Calculated properties

Task: estimate the VASP (PBEsol) result for carbon-doped BP with a dopant concentration of 10^17.11 cm⁻³, annealed at 700 °C after growth at 1050 °C, an anion share of 0 and a hydrogen pressure of 10^−1 bar.
Answer: log₁₀ of the hole density in cm⁻³ 17.06, acceptor ionization energy 0.0616 eV, log10 of the compensating charge density in e/cm³ 14.85 and dopant supersaturation -0.219 eV

Task: estimate the HSE06 defect energies in mass action result for aluminum-doped 4H-SiC with a doping concentration of 10^20.2 cm⁻³, annealed at 1200 °C after growth at 2200 °C, an anion share of 1 and a hydrogen pressure of 10^−1 bar (remark: hydrogen from H2 or its compound with the anion, whichever gives it the lower chemical potential).
Answer: log₁₀ of the hole density in cm⁻³ 19.21 and dopant supersaturation -0.0959 eV

Task: estimate the VASP (PBEsol with hybrid band edges) result for SnSe:Ag ([Ag] = 10^19.3 cm⁻³, growth temperature 300 °C, anion share 1).
Answer: log₁₀ of the hole density in cm⁻³ 19.21, log10 of the compensating charge density in e/cm³ 17.39 and dopant supersaturation 0.225 eV

Q: What does VASP (PBEsol) give for silicon (dopant: gallium, concentration: 10^17.5 atoms/cm³, growth temperature: 1100 °C)?
A: The log₁₀ of the hole density in cm⁻³ is 17.45, the acceptor ionization energy is 0.0362 eV and the log10 of the compensating charge density in e/cm³ is 12.24.